Computed values

[r2SCAN] Ni3Cu (space group Cmmm, #65): formation energy = 0.04 eV per atom
[r2SCAN+rVV10] CsTlSn2Cl6 (space group C2/c, #15): formation energy = -1.45 eV per atom
[r2SCAN+U] Cs2NiAtO6 (space group C2/m): formation energy = -0.95 eV per atom
[r2SCAN] Na4MnPu3S8 (space group R-3m): formation energy = -1.74 eV per atom
[r2SCAN] NiAl8 (space group I4/mmm, #139): formation energy = -0.10 eV per atom
[r2SCAN] MgAl2(PO4)3 (space group Cc, #9): formation energy = -2.63 eV per atom
[r2SCAN] Sc3Au4Ga4 (space group Immm, #71): formation energy = -0.66 eV per atom
[r2SCAN+rVV10] PdBi3 (space group Im-3, #204): formation energy = -0.13 eV per atom
[r2SCAN] AgNpTiO6 (space group P-31c, #163): formation energy = -2.40 eV per atom
[r2SCAN] Pd3Cu2Zn (space group P-3m1, #164): formation energy = -0.34 eV per atom
[r2SCAN] Rb2PbSnO4 (space group Pmn2_1, #31): formation energy = -1.56 eV per atom
[r2SCAN] Cd2Pd3O8 (space group R-3m, #166): formation energy = -0.79 eV per atom
[r2SCAN+rVV10] Cs2AgHg2Br8 (space group C2/m, #12): formation energy = -0.99 eV per atom
[r2SCAN+U] ZnNiSiO4 (space group Cmcm): formation energy = -2.16 eV per atom
[r2SCAN+U] BiPtCr2O8 (space group Cmmm, #65): formation energy = -1.48 eV per atom
[r2SCAN] BaCa3Mg2 (space group P4/mmm, #123): formation energy = -0.03 eV per atom